DFT results

compound, space group, theory, calculated density [g/cm3], cohesive energy [eV/atom], density of states at the Fermi level [per eV per atom]
Hf₅BeGe₃, "P6₃/mcm, no. 193", r2SCAN, 11.77, 5.88, 0.591